{"formula": "low-density a-InGaZnO4 model with ρ = 5.24 g·cm⁻³", "case": "In atom (bonded to 5 O; 3.16 Å from the defect) at an O vacancy holding one H (charge +1; as H on metal; the missing O was bonded to 1 In, 1 Ga and 1 Zn; nearest metals Zn at 1.9 Å, In at 2.2 Å, Zn at 2.7 Å, Ga at 2.9 Å and In at 3.2 Å)", "xc": "DFT-r2SCAN", "remark": "such values missed their lab check, which had only other elements; a learned potential made the glass", "quadrupole coupling constant C_Q of ¹¹⁵In [MHz]": 162, "EFG asymmetry parameter η": 0.69}
{"formula": "CdS", "sg": "P63mc", "case": "In on Cd's site at the I2 stacking fault on (0001), charge +1", "xc": "PBEsol on r²SCAN geometries", "remark": "not checked against measurements", "dopant segregation energy at the site closest to the fault plane, taken from the side of the polar fault with the lower dopant energy, negative values meaning segregation is favored [eV]": 0.043, "dopant segregation energy at the most favorable site near the fault, taken from the side of the polar fault with the lower dopant energy, negative values meaning segregation is favored [eV]": 0.010}
{"formula": "the gas-phase reaction CH3NH2 → CH3 + NH2", "xc": "r²SCAN+rVV10//PBE0-D3(BJ)", "enthalpy change for the reaction at 298 K [kJ/mol]": 323.4}
{"formula": "the gas-phase dissociation MoOCl(NMe2)⁺ → MoCl(NMe2)⁺ + O", "xc": "ωB97M-V//ωB97X-D3(BJ)", "remark": "not checked against measurements", "D(0 K) [eV]": 5.85}
{"formula": "the gas-phase ligand exchange WF6 + Al(C2H5)3 → W(C2H5)F5 + Al(C2H5)2F", "xc": "CCSD(T)//ωB97X-D3(BJ)", "remark": "not checked against measurements", "molar reaction enthalpy Δ_rH at T = 298 K [kJ/mol]": -57.1}
{"formula": "gas-phase electron–GaClBr2 collision process yielding the GaBr2⁺ fragment ion, a neutral Cl atom and 2 free electrons", "xc": "ωB97M-V//ωB97X-D3(BJ)", "remark": "not checked against measurements", "thermochemical threshold at 0 K [eV]": 11.86}
{"formula": "the gas-phase reaction AlH(CH3)Cl → AlHCl + CH3", "xc": "ωB97M(2)//PBE0-D3(BJ)", "remark": "not checked against measurements", "enthalpy change for the reaction at 298 K [kJ/mol]": 351.9}
{"formula": "gas-phase dissociative ionization e⁻ + AlMe2(CH2tBu) → AlMe(CH2tBu)⁺ + CH3 + 2 e⁻", "xc": "PBE0-D3(BJ)//ωB97X-D3(BJ)", "remark": "not checked against measurements", "thermochemical threshold at 0 K [eV]": 9.10}
{"formula": "gas-phase reaction cyclo[C(CH3)(SiCl3)CHCHCHCH] → MeCp + SiCl3", "xc": "r²SCAN-D4//PBE0-D3(BJ)", "remark": "not checked against measurements", "enthalpy change for the reaction at 298 K [kJ/mol]": 262.4}
{"formula": "transition state in the aqueous cleavage of the Ge-H bond of Ge(GeH3)2(OH)-H (a cluster model of germanium) by HF", "case": "3 further explicit waters, etchant at 1 mol/L, direct path with no adduct; at this point: Ge-F forms, Ge-H breaks and H transfer", "xc": "B3LYP-D4/C-PCM", "distance between the central Ge and the leaving H [Å]": 1.859, "imaginary frequency magnitude [cm⁻¹]": 1005, "length of the forming Ge–F bond [Å]": 1.943, "attack angle relative to the bond to the leaving group [deg]": 173}
{"formula": "GaF3(01-12) at its fivefold site", "case": "reaction Ga(acac)2* + F* → Ga vacancy + GaF(acac)2(g) at a top Ga atom (originally bonded to 5 F), 2.01 nm² cell", "xc": "RPBE//r²SCAN+rVV10", "remark": "not checked against measurements; a state may be metastable", "desorption energy (E_des) of the etch product [eV]": 0.11}
{"formula": "(Be, Ge)-codoped w-GaN with Be on 8.33% and Ge on 8.33% of cation sites", "case": "fully relaxed, single Ga40Be4Ge4N48 SQS", "xc": "DFT-PBEsol", "remark": "not checked against measurements", "open-circuit longitudinal sound velocity along the c axis [km/s]": 8.01}